Simulation summary

| compound | symmetry | case | method | remark | ¹³⁹La Fermi contact hyperfine coupling [MHz] | axial component T of the ¹³⁹La A-tensor (A∥ = a_iso + 2T) [MHz] |
|---|---|---|---|---|---|---|
| hexagonal La2O3 | P-3m1 | vacancy of O next to a vacancy of O, charge +1, spin 1/2, on the O site with 6 La at a mean 2.73 Å and the O site with 4 La at a mean 2.39 Å, about Cs symmetry, nucleus: La with 6 O at 2.35 to 2.62 Å, 4.02 Å from the atom with the most spin | PBEsol on HSE06 geometries | hardly checked against measurements for such a metal; the orbital term is left out, and may be large; the isotropic part lacks core polarization | 152 | 7.72 |
| HfZrO4 | Pc | La on Zr's site, polar orthorhombic phase, Hf and Zr in alternate (001) planes, charge +2, spin 3/2, about C1 symmetry, nucleus: La with 8 O at 2.29 to 2.91 Å, part of the defect, 4.7 Å from the atom with the most spin | HSE | a lower, rearranged state exists; the ground state is unsure; the defect's images may have set the spin's place; the isotropic part lacks core polarization | 46.0 | 14.0 |